| compound | case | functional | remark | result |
|---|---|---|---|---|
| InGaZnO4 (amorphous, bare surface) | surface Ga atom (bonded to 3 O, and to O of the adsorbate; 2.0 Å below the adsorbate-free surface's top heavy atom) beside intact adsorbed hexafluoroacetylacetone (enol), surface coverage 0.86 nm⁻² | PBEsol ΔSCF on r2SCAN+rVV10 geometries | its lab check passed, but had no case like this; one small patch, and a learned potential made the glass; at best metastable, as a reacted form is lower; a bond of the surface opens | ΔBE(Ga 2p3/2) vs. the substrate peak 0.66 eV |
| SiCl4 adsorbed on α-cristobalite SiO2(101) with 4.9 OCH3 per nm² | coverage 0.61 per nm², intact | RPBE-D3//r2SCAN+rVV10 | not checked against measurements; distant slab atoms move, so it may depend on the cell's size; at best metastable, as a reacted form is lower in r2SCAN+rVV10 | binding energy to the surface (negative if bound) -0.31 eV |